Computed values

ScIn4GaN6 in P3, trigonal, Al-for-In substitution (site 1 of 2), site fraction 1/12 | r²SCAN | substitution energy: -2.90 eV